Computed values

r2SCAN run on Ta2NbRu intermetallic (#123) finished: ε″ (interband, 0.5 eV) = 68, ε″ (interband, 0.75 eV) = 61, ε″ (interband, 1 eV) = 41, ε″ (interband, 1.25 eV) = 33, ε″ (interband, 1.5 eV) = 33, ε″ (interband, 2 eV) = 38
r2SCAN run on BaAu4Ga2Al intermetallic (#166) finished: ε″ (interband, 0.5 eV) = 48, ε″ (interband, 0.75 eV) = 56, ε″ (interband, 1 eV) = 42, ε″ (interband, 1.25 eV) = 31, ε″ (interband, 1.5 eV) = 26, ε″ (interband, 2 eV) = 21
r2SCAN run on Rh2Ir intermetallic (#71) finished: ε″ (interband, 3 eV) = 16, ε″ (interband, 5 eV) = 3.9
r2SCAN run on Ag5Zn intermetallic (#123) finished: ε″ (interband, 3 eV) = 1.7, ε″ (interband, 5 eV) = 3.8
r2SCAN run on Ni2Cu intermetallic (#139) finished: ε″ (interband, 0.5 eV) = 97, ε″ (interband, 0.75 eV) = 98, ε″ (interband, 1 eV) = 56, ε″ (interband, 1.25 eV) = 40, ε″ (interband, 1.5 eV) = 30, ε″ (interband, 2 eV) = 18
r2SCAN run on Pt5Al2Si (platinum aluminum silicide) (#55) finished: ε″ (interband, 0.5 eV) = 43, ε″ (interband, 0.75 eV) = 34, ε″ (interband, 1 eV) = 44, ε″ (interband, 1.25 eV) = 36, ε″ (interband, 1.5 eV) = 26, ε″ (interband, 2 eV) = 15
r2SCAN run on Zr2Si2TeS (P4mm) finished: ε″ (interband, 0.5 eV) = 65, ε″ (interband, 0.75 eV) = 39, ε″ (interband, 1 eV) = 18, ε″ (interband, 1.25 eV) = 12, ε″ (interband, 1.5 eV) = 12, ε″ (interband, 2 eV) = 13
r2SCAN run on La3RuGa3Ge2 (lanthanum ruthenium gallium germanide) (#189) finished: ε″ (interband, 3 eV) = 20, ε″ (interband, 5 eV) = 7.2
r2SCAN run on Zr2TeSe (P4mm) finished: ε″ (interband, 0.5 eV) = 40, ε″ (interband, 0.75 eV) = 22, ε″ (interband, 1 eV) = 21, ε″ (interband, 1.25 eV) = 20, ε″ (interband, 1.5 eV) = 20, ε″ (interband, 2 eV) = 17
r2SCAN run on CePt intermetallic (#63) finished: ε″ (interband, 3 eV) = 17, ε″ (interband, 5 eV) = 10
r²SCAN+rVV10 run on C16H8Br6IS12 (#2) finished: ε″ (interband, 3 eV) = 1.8, ε″ (interband, 5 eV) = 2.6
r2SCAN run on YSc2S2 (R-3m) finished: ε″ (interband, 0.5 eV) = 52, ε″ (interband, 0.75 eV) = 42, ε″ (interband, 1 eV) = 34, ε″ (interband, 1.25 eV) = 24, ε″ (interband, 1.5 eV) = 17, ε″ (interband, 2 eV) = 9.7